Computed values

crystal	symmetry	functional	absorption cross section per unit volume of a small sphere in water from 400 to 700 nm [μm²/μm³]	absorption cross section per unit volume of a small sphere in water from 700 to 1350 nm [μm²/μm³]
Hf2AuZn16	No. 160	DFT (r2SCAN)	9.8	4.9
Sc2NiGa	No. 225	DFT (r2SCAN)	14	11
BaRh2Bi2	No. 11	r2SCAN+rVV10	26	6.4
CeOsSi	P4/nmm	DFT (r2SCAN)	14	5.9
CaMg2Zn9	No. 166	DFT (r2SCAN)	8.7	3.3
TaNi4Zn3	No. 123	DFT (r2SCAN)	21	4.9
La2Ir4AsP3	P-4m2	DFT (r2SCAN)	13	6.1
Pd8Bi2S	No. 71	DFT (r2SCAN)	18	4.4
LaCu2Sb2O4S2	No. 139	r2SCAN+rVV10	7.6	3.2
SrCu2Ga2Al	No. 63	DFT (r2SCAN)	12	3.6
SrPdCuSn2	No. 119	DFT (r2SCAN)	23	8.7
Ca5Pd4Au	P4/mmm	DFT (r2SCAN)	39	3.3
Mg3PdZn2	No. 65	DFT (r2SCAN)	11	2.1
La3AsS2	No. 71	r2SCAN+rVV10	13	30
LiPt2CdGa2	No. 164	DFT (r2SCAN)	25	2.8
TaCoGa2	P4/mmm	DFT (r2SCAN)	15	4.8